Calculated properties

When the gas-phase oxidative addition NiCl2 + SiH2Cl2 → NiH(SiHCl2)Cl2 is calculated with ωB97X-D3(BJ) (remark: spin-contaminated; a species has a lower, rearranged form; a species is a high-lying singlet, not what would really form), the partial charge on the product's nickel atom (Hirshfeld scheme) is 0.14 e.